DFT results

## RuCl2(CO)3 adsorbed on Ru(0001) already carrying 9.8 H adatoms per square nanometre, 1.02 nm² of surface per periodic cell
rev-vdW-DF2 results
shortest Ru(adsorbate)–Ru(surface) bond length: 2.71 angstrom
shortest interfacial C–Ru bond, adsorbate C to surface Ru: 2.07 angstrom
shortest interfacial Cl–Ru bond, adsorbate Cl to surface Ru: 2.49 angstrom
maximum Ru–C bond distance in the adsorbate: 2.04 angstrom
maximum C–O bond distance in the adsorbate: 1.18 angstrom
maximum Ru–Cl bond distance in the adsorbate: 2.81 angstrom